bare Ru(0001) surface, reaction Cu(hfac)2 → C10HCuF12O4* + H* (by C-H scission; Cu(hfac)2 = bis(hexafluoroacetylacetonato)copper) at a full inhibitor layer of (dimethylamino)trimethylsilane (bound by SiMe3(NMe2) → SiC5H14N* + ½ H2; 1.9 per nm²), 1.57 nm² surface unit cell / rev-vdW-DF2//r²SCAN+rVV10 (remark: not checked against measurements; an unconfirmed saddle; the adsorbed precursor is ionized, so this holds only at about one per cell; the inhibitors move aside, over an unknown barrier) / activation barrier from the adsorbed state: 1.06 eV
bare Cu(111) surface, reaction [C4H9S]* + Co(CO)3(NO) → [C4H9S]Co(CO)2(NO)* + CO at a full inhibitor layer of butanethiol (bound by BuSH → C4H9S* + ½ H2; 6.1 per nm²), less one molecule per cell,, A = 1.48 nm², P = 10 Pa / transition-state theory on rev-vdW-DF2//r²SCAN+rVV10 (remark: not checked against measurements; the top may be a constrained point on the way into the layer; with estimated vibrations) / log10(r_net / s⁻¹) per site at 150 °C, competing reactions neglected: -13.2 / log10(r_net / s⁻¹) per site at 250 °C, competing reactions neglected: -10.7 / log10(r_net / s⁻¹) per site at 350 °C, competing reactions neglected: -9.0